Simulation summary

## gas-phase dissociative ionization e⁻ + SiMe3(vinyl) → SiMe2(vinyl)⁺ + CH3 + 2 e⁻
ωB97M-V//ωB97X-D3(BJ) results
remark: not checked against measurements
minimum energy thermochemically required for the reaction at 0 K: 9.94 eV

## hexagonal Ti2PbC (No. 194), relaxed using the r2SCAN functional
r2SCAN + SOC results
average carrier speed at the Fermi level: 4.89 ×10⁵ m/s